{"formula": "ZnMg3O4", "sg": "Pm", "xc": "LDA", "remark": "doubtful: it includes the strain energy of another functional's geometry", "ΔH_mix relative to ZnO (R3m) and MgO (R3m) [meV per atom]": -6.381}